| Compound | Space group | Theory | Remark | Result |
|---|---|---|---|---|
| Ge₃TiO₈ | P2/m | DFT-r2SCAN | without LO-TO splitting | highest zone-center phonon 843 cm-1 |
| In₃AlAsP₃ | Pmm2 | DFT-HSE06 | - | density 4.493 g/cm³; mean distance to the nearest neighbour 2.472 Å; lattice constant a 4.137 Å; lattice constant b 8.247 Å; lattice constant c 5.842 Å; mean distance from P to its 4 nearest neighbours 2.524 Å |